DFT results

Formula & Case & Method & Remark & Result \\
\hline
reaction TiCpCl3* + H* → TiCpCl2* + HCl* on Al-terminated Al3Ti(110) & - & harmonic transition-state theory on rev-vdW-DF2 & this method missed its lab check on barriers; only an estimate, as no saddle converged & log10 of the forward reaction rate per site in s⁻¹ at unit coverages and 200 °C 4.2; log10 of the forward reaction rate per site in s⁻¹ at unit coverages and 300 °C 5.7; log10 of the forward reaction rate per site in s⁻¹ at unit coverages and 400 °C 6.7; log10 of the reverse rate constant in s⁻¹ at 300 °C, per site at unit coverages 8.9 \\
the reaction MoOF3* → MoOF2* + F* on Mo(321) & - & harmonic transition-state theory on RPBE//rev-vdW-DF2 & - & log10 of the forward rate constant in s⁻¹ at 200 °C 13.0; log10 of the forward rate constant in s⁻¹ at 300 °C 13.1; log10 of the forward rate constant in s⁻¹ at 400 °C 13.1; log10 of the reverse rate constant in s⁻¹ at 300 °C, per site at unit coverages 4.3 \\
dissociation step *CHCHC → *CHC + *CH on the (111) facet of Al3Sc terminated by both Al and Sc & - & harmonic transition-state theory on r2SCAN+rVV10//rev-vdW-DF2 & the same calculation in rev-vdW-DF2 missed its lab check on barriers; the saddle has no imaginary mode on a rigid slab & log10 of the forward rate constant in s⁻¹ at 200 °C -0.2; log10 of the forward rate constant in s⁻¹ at 300 °C 2.3; log10 of the forward rate constant in s⁻¹ at 400 °C 4.0; log10 of the reverse rate constant in s⁻¹ at 300 °C, per site at unit coverages 4.5 \\
dissociation step *Ti(NH3)Br4 → *TiBr4 + *NH3 on the (100) facet of TiN terminated by both N and Ti & - & harmonic transition-state theory on optB88-vdW//rev-vdW-DF2 & the same calculation in rev-vdW-DF2 missed its lab check on barriers; only an estimate, as no saddle converged & log10 of the forward rate constant in s⁻¹ at 200 °C 6.3; log10 of the forward rate constant in s⁻¹ at 300 °C 7.8; log10 of the forward rate constant in s⁻¹ at 400 °C 8.8 \\
SiH3CH3* → SiH2CH3* + H* step on ruthenium/silicon-terminated CsCl-type RuSi(110) & - & harmonic transition-state theory on r2SCAN+rVV10//rev-vdW-DF2 & the same calculation in rev-vdW-DF2 missed its lab check on barriers; it probably has a faster way to split & log10 of the forward rate constant in s⁻¹ at 200 °C 9.1; log10 of the forward rate constant in s⁻¹ at 300 °C 9.9; log10 of the forward rate constant in s⁻¹ at 400 °C 10.4; log10 of the reverse rate constant in s⁻¹ at 300 °C, per site at unit coverages 9.9; base-10 logarithm of the reactive sticking coefficient at 300 °C 0.0 \\
surface reaction MoOCl4_ads + H_ads → MoOCl3_ads + HCl_ads on Si-terminated Mo5Si3(110) & - & harmonic transition-state theory on RPBE//rev-vdW-DF2 & - & log10 of the forward reaction rate per site in s⁻¹ at unit coverages and 200 °C -6.5; log10 of the forward reaction rate per site in s⁻¹ at unit coverages and 300 °C -2.9; log10 of the forward reaction rate per site in s⁻¹ at unit coverages and 400 °C -0.3 \\
CH2OH* → HCHO* + H* on Cu(111) & - & harmonic transition-state theory on r2SCAN+rVV10//rev-vdW-DF2 & the same calculation in rev-vdW-DF2 missed its lab check on barriers & log10 of the forward rate constant in s⁻¹ at 200 °C 3.5; log10 of the forward rate constant in s⁻¹ at 300 °C 5.3; log10 of the forward rate constant in s⁻¹ at 400 °C 6.5; log10 of the reverse rate constant in s⁻¹ at 300 °C, per site at unit coverages 3.5 \\
reaction Ni(CH3N(CH3)CH2C(CH3)O)(dmap)* → Ni(dmap)* + CH3N(CH3)CH2C(CH3)O* on Ni-terminated δ-Ni2Si(100) (axes b < a < c) & dmap: 1-dimethylamino-2-propoxide & harmonic transition-state theory on optB88-vdW//rev-vdW-DF2 & the same calculation in rev-vdW-DF2 missed its lab check on barriers; the surface itself rearranges; the barrier may be too low, as DFT didn't follow the whole path; the barrier may be far too high, as the path may not begin at the reactant's lowest pose & log10 of the forward rate constant in s⁻¹ at 200 °C 9.3; log10 of the forward rate constant in s⁻¹ at 300 °C 10.0; log10 of the forward rate constant in s⁻¹ at 400 °C 10.4; log10 of the reverse rate constant in s⁻¹ at 300 °C, per site at unit coverages 3.8 \\
surface reaction CH3I(ads) → CH3(ads) + I(ads) on the Mo/N-terminated (001) plane of β-Mo2N & - & harmonic transition-state theory on RPBE//rev-vdW-DF2 & - & log10 of the forward rate constant in s⁻¹ at 200 °C 9.8; log10 of the forward rate constant in s⁻¹ at 300 °C 10.4; log10 of the forward rate constant in s⁻¹ at 400 °C 10.8; log10 of the reverse rate constant in s⁻¹ at 300 °C, per site at unit coverages -3.6; base-10 logarithm of the reactive sticking coefficient at 300 °C -1.6 \\
dissociation of adsorbed AlHF into AlF* and H* on Al-terminated Al3Ta(110) & - & harmonic transition-state theory on RPBE//rev-vdW-DF2 & the saddle has no imaginary mode on a rigid slab & log10 of the forward rate constant in s⁻¹ at 200 °C 8.5; log10 of the forward rate constant in s⁻¹ at 300 °C 9.3; log10 of the forward rate constant in s⁻¹ at 400 °C 9.9; log10 of the reverse rate constant in s⁻¹ at 300 °C, per site at unit coverages 12.8 \\
the reaction SiH2I2* → SiHI2* + H* on Ni/Si-terminated NiSi(010) (axes b < a < c) & - & harmonic transition-state theory on rev-vdW-DF2 & this method missed its lab check on barriers & log10 of the forward rate constant in s⁻¹ at 200 °C 12.9; log10 of the forward rate constant in s⁻¹ at 300 °C 13.0; log10 of the forward rate constant in s⁻¹ at 400 °C 13.0; base-10 logarithm of the reactive sticking coefficient at 300 °C 0.0 \\
surface reaction WCl6(ads) + AlH2(ads) → WCl5(ads) + AlH2Cl(ads) on W(110) & - & harmonic transition-state theory on optB88-vdW//rev-vdW-DF2 & the same calculation in rev-vdW-DF2 missed its lab check on barriers; only an estimate, as no saddle converged & log10 of the forward reaction rate per site in s⁻¹ at unit coverages and 200 °C 9.2; log10 of the forward reaction rate per site in s⁻¹ at unit coverages and 300 °C 9.8; log10 of the forward reaction rate per site in s⁻¹ at unit coverages and 400 °C 10.3; log10 of the reverse rate constant in s⁻¹ at 300 °C, per site at unit coverages -22.7 \\
SiN* dissociation to N* and Si* on the Ir(111) surface & - & harmonic transition-state theory on RPBE//rev-vdW-DF2 & - & log10 of the forward rate constant in s⁻¹ at 200 °C 10.1; log10 of the forward rate constant in s⁻¹ at 300 °C 10.5; log10 of the forward rate constant in s⁻¹ at 400 °C 10.8; log10 of the reverse rate constant in s⁻¹ at 300 °C, per site at unit coverages 5.8 \\
SiClI(ads) → SiI(ads) + Cl(ads) on TiSi(210) (Si termination, b < c < a setting) & - & harmonic transition-state theory on RPBE//rev-vdW-DF2 & - & log10 of the forward rate constant in s⁻¹ at 200 °C 10.7; log10 of the forward rate constant in s⁻¹ at 300 °C 11.1; log10 of the forward rate constant in s⁻¹ at 400 °C 11.4; log10 of the reverse rate constant in s⁻¹ at 300 °C, per site at unit coverages 10.7 \\
reaction CH3C(CH2)CH2* → tmm* + H* on Si-terminated tetragonal MoSi2(112) & tmm: trimethylenemethane & harmonic transition-state theory on optB88-vdW//rev-vdW-DF2 & the same calculation in rev-vdW-DF2 missed its lab check on barriers & log10 of the forward rate constant in s⁻¹ at 200 °C 5.2; log10 of the forward rate constant in s⁻¹ at 300 °C 6.6; log10 of the forward rate constant in s⁻¹ at 400 °C 7.5; log10 of the reverse rate constant in s⁻¹ at 300 °C, per site at unit coverages 3.2 \\
Langmuir–Hinshelwood reaction NH3* + F* → NH2* + HF* on the Si termination of PtSi(011) (axis convention b < a < c) & - & harmonic transition-state theory on RPBE//rev-vdW-DF2 & the saddle is mainly another motion than the bond's breaking & log10 of the forward reaction rate per site in s⁻¹ at unit coverages and 200 °C -1.3; log10 of the forward reaction rate per site in s⁻¹ at unit coverages and 300 °C 1.2; log10 of the forward reaction rate per site in s⁻¹ at unit coverages and 400 °C 2.9; log10 of the reverse rate constant in s⁻¹ at 300 °C, per site at unit coverages 11.5 \\
the reaction Ir(cod)* → Ir(cyclo[CCH2CH2CHCHCH2CH2CH])* + H* on Si-terminated IrSi(011) (axes b < a < c) & cod: 1,5-cyclooctadiene & harmonic transition-state theory on optB88-vdW//rev-vdW-DF2 & the same calculation in rev-vdW-DF2 missed its lab check on barriers & log10 of the forward rate constant in s⁻¹ at 200 °C -2.7; log10 of the forward rate constant in s⁻¹ at 300 °C 0.0; log10 of the forward rate constant in s⁻¹ at 400 °C 1.9; log10 of the reverse rate constant in s⁻¹ at 300 °C, per site at unit coverages 3.8 \\
NbBr(ads) + H(ads) → Nb(ads) + HBr(ads) on Si-terminated NbSi2(10-12) & - & harmonic transition-state theory on RPBE//rev-vdW-DF2 & only an estimate, as no saddle converged & log10 of the forward reaction rate per site in s⁻¹ at unit coverages and 200 °C -12.4; log10 of the forward reaction rate per site in s⁻¹ at unit coverages and 300 °C -7.7; log10 of the forward reaction rate per site in s⁻¹ at unit coverages and 400 °C -4.3 \\
reaction Ti(CH3NCH2)(N(CH3)2)* → Ti(N(CH3)2)* + CH3NCH2* on Si/Ti-terminated C54-TiSi2(131) (axes a < b < c) & - & harmonic transition-state theory on RPBE//rev-vdW-DF2 & the barrier may be too low, as DFT didn't follow the whole path & log10 of the forward rate constant in s⁻¹ at 200 °C -6.6; log10 of the forward rate constant in s⁻¹ at 300 °C -3.2; log10 of the forward rate constant in s⁻¹ at 400 °C -0.9; log10 of the reverse rate constant in s⁻¹ at 300 °C, per site at unit coverages 7.1 \\
reaction Ru(EtCp)2* + O* → Ru(EtCp)* + cyclo[C(CH2CH3)(O)CHCHCHCH]* on Ru(0001) precovered with 5.0 O per nm² & surface cell area 1.59 nm² & harmonic transition-state theory on RPBE//rev-vdW-DF2 & DFT didn't follow the whole path; may be too fast, as any rise to the separated fragments isn't counted & log10 of the forward reaction rate per site in s⁻¹ at unit coverages and 200 °C -13.3; log10 of the forward reaction rate per site in s⁻¹ at unit coverages and 300 °C -8.8; log10 of the forward reaction rate per site in s⁻¹ at unit coverages and 400 °C -5.7 \\
reaction Ni(CH2CHCH2)(Cp)* + O* → Ni(cyclo[CCHCHCHCH])(CH2CHCH2)* + OH* on Ni(111) & - & harmonic transition-state theory on r2SCAN+rVV10//rev-vdW-DF2 & the same calculation in rev-vdW-DF2 missed its lab check on barriers; a lower minimum lies just before the saddle & log10 of the forward reaction rate per site in s⁻¹ at unit coverages and 200 °C 4.9; log10 of the forward reaction rate per site in s⁻¹ at unit coverages and 300 °C 6.3; log10 of the forward reaction rate per site in s⁻¹ at unit coverages and 400 °C 7.3 \\
the reaction Al(hfac)(CH3)* → Al(CH3)* + hfac* on Rh(211) & hfac: hexafluoroacetylacetonate & harmonic transition-state theory on RPBE//rev-vdW-DF2 & - & log10 of the forward rate constant in s⁻¹ at 200 °C 2.7; log10 of the forward rate constant in s⁻¹ at 300 °C 4.7; log10 of the forward rate constant in s⁻¹ at 400 °C 6.1; log10 of the reverse rate constant in s⁻¹ at 300 °C, per site at unit coverages 10.5 \\
CH3NH* → CH3* + NH* on Co(0001) & - & harmonic transition-state theory on optB88-vdW//rev-vdW-DF2 & the same calculation in rev-vdW-DF2 missed its lab check on barriers & log10 of the forward rate constant in s⁻¹ at 200 °C 1.2; log10 of the forward rate constant in s⁻¹ at 300 °C 3.3; log10 of the forward rate constant in s⁻¹ at 400 °C 4.8; log10 of the reverse rate constant in s⁻¹ at 300 °C, per site at unit coverages -2.1 \\
Al(CH3)3I* → Al(CH3)2I* + CH3* reaction on aluminum-terminated γ-TiAl(110) & - & harmonic transition-state theory on RPBE//rev-vdW-DF2 & only an estimate, as no saddle converged; a reactant or product has no intact minimum; further bonds break past the saddle & log10 of the forward rate constant in s⁻¹ at 200 °C 8.8; log10 of the forward rate constant in s⁻¹ at 300 °C 9.5; log10 of the forward rate constant in s⁻¹ at 400 °C 10.1 \\
dissociation of adsorbed MoOCl into MoO* and Cl* on Si-terminated Mo3Si(110) & - & harmonic transition-state theory on RPBE//rev-vdW-DF2 & - & log10 of the forward rate constant in s⁻¹ at 200 °C 1.5; log10 of the forward rate constant in s⁻¹ at 300 °C 3.4; log10 of the forward rate constant in s⁻¹ at 400 °C 4.7; log10 of the reverse rate constant in s⁻¹ at 300 °C, per site at unit coverages 9.2 \\
bond scission of adsorbed CHCHCHCC that gives CHCHCH* and C2* on the Si-terminated (111) surface of CoSi2 & - & harmonic transition-state theory on RPBE//rev-vdW-DF2 & - & log10 of the forward rate constant in s⁻¹ at 200 °C 0.3; log10 of the forward rate constant in s⁻¹ at 300 °C 2.5; log10 of the forward rate constant in s⁻¹ at 400 °C 4.1; log10 of the reverse rate constant in s⁻¹ at 300 °C, per site at unit coverages 6.8 \\
the reaction Al(CH3)2* + RuCl4* → Al(CH3)2Cl* + RuCl3* on Al-terminated RuAl(100) & - & harmonic transition-state theory on rev-vdW-DF2 & this method missed its lab check on barriers & log10 of the forward reaction rate per site in s⁻¹ at unit coverages and 200 °C 11.0; log10 of the forward reaction rate per site in s⁻¹ at unit coverages and 300 °C 11.3; log10 of the forward reaction rate per site in s⁻¹ at unit coverages and 400 °C 11.5 \\
dissociation step *Ir(C2H5)F5 → *IrF5 + *C2H5 on the (110) facet of IrAl terminated by both Al and Ir & - & harmonic transition-state theory on RPBE//rev-vdW-DF2 & only an estimate, as no saddle converged & log10 of the forward rate constant in s⁻¹ at 200 °C 1.4; log10 of the forward rate constant in s⁻¹ at 300 °C 3.6; log10 of the forward rate constant in s⁻¹ at 400 °C 5.2; log10 of the reverse rate constant in s⁻¹ at 300 °C, per site at unit coverages -2.7 \\
CH3C(N)NH* dissociation to CH3C(N)N* + H* on the CoAl(110) surface exposing both Al and Co & - & harmonic transition-state theory on r2SCAN+rVV10//rev-vdW-DF2 & the same calculation in rev-vdW-DF2 missed its lab check on barriers; the slab's lower magnetic state isn't used & log10 of the forward rate constant in s⁻¹ at 200 °C 4.3; log10 of the forward rate constant in s⁻¹ at 300 °C 5.9; log10 of the forward rate constant in s⁻¹ at 400 °C 7.0; log10 of the reverse rate constant in s⁻¹ at 300 °C, per site at unit coverages 1.9 \\
TaN(10-11) surface reaction Ta(CH3)2Cl* → Ta(CH3)2* + Cl* (ε phase, N-terminated slab) & - & harmonic transition-state theory on RPBE//rev-vdW-DF2 & - & log10 of the forward rate constant in s⁻¹ at 200 °C 10.8; log10 of the forward rate constant in s⁻¹ at 300 °C 11.2; log10 of the forward rate constant in s⁻¹ at 400 °C 11.5; log10 of the reverse rate constant in s⁻¹ at 300 °C, per site at unit coverages 6.2 \\